ordered Cd₀.₈₇₅Hg₀.₁₂₅Se (Cm) by SevenNet-0 (machine-learned potential) (remark: without LO-TO splitting) → top zone-centre optical mode 174 cm-1